Calculated properties

According to rigid-ion Morse (force field), kyanite (Al2SiO5) (+2% biaxial strain in the (001) plane) (remark: doubtful: a label or description may not fit the structure that was computed) has an energy relative to the unstrained cell of 7.420 meV/atom and a mean in-plane stress, positive in tension of 6.311 GPa.